According to ωB97M-V/C-PCM//B3LYP-D4, Ge–O bond cleavage in Ge(OGeH₃)(OH)₂-OGeH₃ (a cluster model of GeO₂) by HCl in aqueous solution (3 additional explicit water molecules, 1 M preassociated etchant, associative pathway) (remark: this method missed its lab check) has a ΔG‡ at 25 °C (maximum rise in G from the reactants or any prior minimum) of 14.9 kJ mol⁻¹ and a log₁₀(k_TST/s⁻¹) per bond (25 °C, [preassociated etchant] = 1 M) of 10.2.

According to ωB97X-D3(BJ), gaseous SrF (name: strontium monofluoride) has a Hirshfeld partial charge on strontium of 0.50 e, a Hirshfeld partial charge on fluorine of -0.50 e, a spin population (Hirshfeld) of the strontium atom of 0.99 and a spin population (Hirshfeld) of the fluorine atom of 0.01.

At the PBEsol on r²SCAN geometries level, Ta-site Ru in amorphous Ta₅₀Si₂₀N₃₀ (mean value over the sites sampled) (remark: not checked against measurements; a learned potential made the glass) shows a substitutional energy with respect to bulk ruthenium and bulk tantalum of 0.95 eV.

According to DFT-r2SCAN, an O atom (bonded to 4 Zn; 3.64 Å from the defect) at an O vacancy (charge 0; the missing O was bonded to 1 In and 2 Ga; nearest metals Ga at 1.5 Å, In at 1.9 Å, Ga at 2.7 Å, Zn at 3.2 Å and Zn at 3.3 Å) in a-InGaZnO₄ (low density, 4.75 g/cc) (remark: not checked against measurements; a learned potential made the glass; with the core hole its sign may differ) has an O 1s binding energy shift in the initial-state approximation, relative to the O mean in the pristine film of -0.16 eV and a change in the atom's initial-state O 1s binding energy on introducing the defect of -0.10 eV.

According to r²SCAN+rVV10//rev-vdW-DF2, adsorbed SiHI₃ on Cu(111) (remark: the same calculation in rev-vdW-DF2 missed its lab check on binding energies; some starts fell apart, so it may be short-lived) has a G_ads (harmonic), 10 Pa, 200 °C of 0.13 eV, a G_ads (harmonic), 10 Pa, 300 °C of 0.38 eV and a G_ads (harmonic), 10 Pa, 400 °C of 0.64 eV.

According to DFT (LDA), Hf-alloyed RP Sr₃Ti₂O₇ (1 Ti → Hf per 2 f.u.) (stress-free, space group C2, the ideal Ruddlesden-Popper cell's axes a ≤ b) (remark: not checked against measurements; the cell is polar, so this may be a frozen ferroelectric's response; its symmetry isn't settled; includes local shifts around the defects) has an ionic polarization calculated from formal charges of 1.5 μC/cm2.

At the RPBE level, a single Rh adatom on bare TiN(100) (unreacted with the surface) (remark: the same calculation in r2SCAN+rVV10 missed its lab check) shows an energy gain on adsorption of an isolated atom, E(slab) + E(free atom) − E(adatom/slab) of 3.22 eV.

According to DFT-HSE06, an oxygen divacancy (V_O–V_O) in ferroelectric orthorhombic hafnium(IV) oxide (ground-state structure at each charge state q) (remark: not checked against measurements) has a relaxation volume in charge state 0 of -4.1 Å^3, a strain derivative of the formation energy in charge state 0 under tensile biaxial strain in the (001) plane of 24 meV/% and a ∂E_form/∂ε for [100] uniaxial loading with free lateral relaxation, tensile strain positive, charge 0 of 8 meV/%.

According to ωB97M-V//ωB97X-D3(BJ), the reaction NbF₅(AsH₃)(g) → NbF₅(g) + AsH₃(g) (remark: not checked against measurements) has a BDE(0 K) of 0.36 eV.

At the DFT-r2SCAN level, an O atom (bonded to 3 In and 1 Ga; 3.33 Å from the defect) at an O vacancy holding one H (charge -1; as H on metal; the missing O was bonded to 2 In and 2 Zn; nearest metals Ga at 1.6 Å, In at 1.6 Å, Zn at 2.1 Å, Ga at 3.2 Å and Zn at 3.4 Å) in amorphous In-Ga-Zn-O (In:Ga:Zn = 3:1:1) (remark: such values missed their lab check; a learned potential made the glass; it may ionize in a larger cell; metals trap two of the electrons, and in HSE06 such forms are almost never as stable as charge +1) shows a C_Q(¹⁷O) of -2.82 MHz and a η_Q of 0.67.

According to transition-state theory on optB88-vdW//r²SCAN+rVV10, the reaction O-H* + Ta(NtBu)(NMe2)3 → O-Ta(NHtBu)(NMe2)3* (Ta(NtBu)(NMe2)3 = (tert-butylimido)tris(dimethylamido)tantalum) on a-SiO₂ (4.1 OH/nm²) (supercell area 1.45 nm², p_gas = 10 Pa) (remark: r2SCAN+rVV10 missed its lab check on sticking probabilities; no saddle was found; one patch of a glass that a learned potential made; the product can fall back, so it assumes a further step that takes 1 s; the reference surface relaxed to a lower form; the slab has a lower form) has a log10(net TOF / s⁻¹) at 150 °C, without competing reactions of 4.1, a log10(net TOF / s⁻¹) at 250 °C, without competing reactions of 4.1, a log10(net TOF / s⁻¹) at 350 °C, without competing reactions of 3.6 and a log10(net TOF / s⁻¹) at 450 °C, without competing reactions of 0.9.

At the transition-state theory on rev-vdW-DF2//r²SCAN+rVV10 (no better than guessing on published processes) level, the initial uptake of tetrakis(dimethylamido)hafnium with no inhibitor on bare W(110) vs. monoclinic ZrO₂(1̄11) hydroxylated to 4.5 nm⁻² bridging OH (P_prec = 10 Pa) (remark: this method missed its lab check on sticking probabilities; first steps on ideal surfaces, not a film's selectivity; this approach missed its lab check on selectivity; uptake on W(110) may be too high; uptake on ZrO2 may be too high) shows an orders of magnitude by which uptake on W(110) is faster than on ZrO₂ at 150 °C of 0.0, an orders of magnitude by which uptake on W(110) is faster than on ZrO₂ at 250 °C of 0.0 and an orders of magnitude by which uptake on W(110) is faster than on ZrO₂ at 350 °C of 0.0.

According to RPBE//rev-vdW-DF2, SiCl₄* → SiCl₃* + Cl* on the Si-terminated tetragonal MoSi₂(112) surface has a transition-state energy referenced to the vapor-phase reactant of 1.36 eV.

At the r²SCAN molecular dynamics level, one impact of a neutral 14.3 eV Xe atom on clean Pt(111) surface (45° off-normal incidence, aimed along a line 0.44 Å from one top-layer Pt atom and 1.89 Å from another, substrate temperature 0 K, depths relative to the highest substrate atom, negative above it) (remark: one trajectory, not a mean) shows a distance between the projectile and the closest atom at time 1.3 fs of 4.42 Å, a distance between the projectile and the closest atom at time 16.5 fs of 3.83 Å, a distance between the projectile and the closest atom at time 30.6 fs of 3.31 Å, a distance between the projectile and the closest atom at time 44.8 fs of 2.84 Å, a distance between the projectile and the closest atom at time 59.1 fs of 2.48 Å and a distance between the projectile and the closest atom at time 74 fs of 2.31 Å.

According to DFT (LDA), B3-type Al₀.₇₅Sc₀.₂₅N with Ga at 16.7% cation-site occupancy (zero pressure, one Al₂₈Sc₁₂Ga₈N₄₈ SQS) (remark: not checked against measurements) has a total energy difference with respect to the wurtzite phase of 85.1 meV per formula unit.

According to DFT-HSE06, an O vacancy in wurtzite zinc monoxide (charge +1, spin 1/2, about C3v symmetry, nucleus: Zn with 4 O at 1.96 to 1.97 Å, 3.25 Å from the atom with the most spin) (remark: this charge is never the stable one; the isotropic part lacks core polarization) has an isotropic hyperfine coupling constant of ⁶⁷Zn of -4.61 MHz and an axial hyperfine parameter b(⁶⁷Zn) (where A∥ = a + 2b) of 0.10 MHz.

At the DFT-r2SCAN level, interstitial C at the Σ5 (310)[001] symmetric tilt grain boundary in CsCl-type NiAl (most stable site, one solute atom per 0.78 nm²) shows a nearest Ni neighbour distance from the C solute of 2.05 Å, a nearest Al neighbour distance from the C solute of 2.20 Å and a carbon solute atomic volume from Voronoi analysis of 7.8 Å^3.

According to ωB97M-V/C-PCM//B3LYP-D4, Ge–Sn bond oxidation in GeH₃-SnH₃ (GeSn model cluster) by aqueous HO₂⁻ (3 additional explicit waters, etchant concentration 1 mol L⁻¹, via a stepwise oxidation mechanism, not the lowest route located) (remark: this method missed its lab check) has a ΔG‡ at 25 °C (maximum rise in G from the reactants or any prior minimum) of 96.7 kJ mol⁻¹.

At the HSE06-D3(BJ)//r²SCAN+rVV10 level, the etch step (*Si)SnF3 + HF(g) → *SiH + SnF4(g) (HF breaking the last Sn-Si back bond; once the site has reacted with 2 F2; Sn in place of the reacting Si atom) on fluorine-passivated Si(100)-2×1 surface with one fluorine atom on each dimer atom (1.18 nm² surface cell) (remark: its k-points omit Γ, so the gap may be too wide; may include the relief of strain in an etched pit) shows a computed electronic band gap of the thin slab model at the end of the step, including surface states, with any evolved gas removed of 2.09 eV, an E_HOMO of the reacted slab (E_vac = 0, any gas product removed) of -7.14 eV and a lowest unoccupied energy level of the slab relative to vacuum after the reaction step and removal of any gaseous product of -5.05 eV.

At the transition-state theory on r²SCAN+rVV10 level, the reaction P-O + H2O → P-OH + H-O of one molecule with one P-O bond in phosphosilicate glass (P/Si molar ratio 0.125, simulated as Si₃₂P₄O₇₄) (at one 1.56 Å bond of the attacked PO4 unit, selected for low transition-state energy, the leaving O bridging 1 P and 1 Si at an angle of 153°) (remark: not checked against measurements; the glass is a bond-switching model; other bonds change too; the highest of 2 saddles; the H passes by way of another atom; rough, as the saddle's unstable mode wasn't resolved; a higher saddle may lie on the way; no tunnelling or back reaction) shows a log10 prefactor (s⁻¹, incl. ZPE term, 900 °C) of 12.1.

At the LAK on r²SCAN geometries level, an O atom (bonded to 2 In and 2 Zn; 2.91 Å from the defect) at an O vacancy holding two H (charge 0; as two H on metals; the missing O was bonded to 2 In and 2 Zn; nearest metals Zn at 1.9 Å, Zn at 2.3 Å, In at 2.4 Å, In at 2.6 Å and Zn at 2.7 Å) in amorphous In-Zn mixed oxide with a molar In-to-Zn ratio of 1:3 (remark: such values missed their lab check; a learned potential made the glass; includes a lasting rearrangement of the glass) shows a C_Q(¹⁷O) of 1.45 MHz.

At the r²SCAN+SOC level, CaCu5 (space group P6/mmm) (remark: not checked against measurements) shows an areal ballistic conductance for transport normal to the (0001) plane of 0.924 ×10¹⁵ S/m², an areal ballistic conductance for transport normal to the (101̄0) plane of 0.640 ×10¹⁵ S/m², an areal ballistic conductance for transport normal to the (112̄0) plane of 0.660 ×10¹⁵ S/m², an areal ballistic conductance for transport normal to the (101̄1) plane of 0.866 ×10¹⁵ S/m² and a direction-averaged specific Sharvin conductance of 0.773 ×10¹⁵ S/m².

At the CCSD(T)//PBE0-D3(BJ) level, the gas-phase reaction Zn(OEt)2 → Zn(OH)(OEt) + C2H4 (remark: not checked against measurements) shows an enthalpy of activation at 298 K (one step) of 253.6 kJ mol⁻¹.

At the ωB97M-V/SMD//B3LYP-D4 level, the rupture of the Si–F bond in Si(OH)F₂-F by hydrolysis in aqueous medium with HF as promoter (3 additional explicit water molecules, 1 M etchant, associative mechanism) (remark: this method missed its lab check; in ωB97M-V/SMD it lies below a neighboring minimum, so is no barrier from that side) shows a Gibbs energy of activation Δ‡G for TS1 measured from the isolated reactants (formation of the Si-O bond, 25 °C) of 30.9 kJ mol⁻¹ and a ΔG(separated reactants → TS2) at 25 °C (H transfer) of 11.6 kJ mol⁻¹.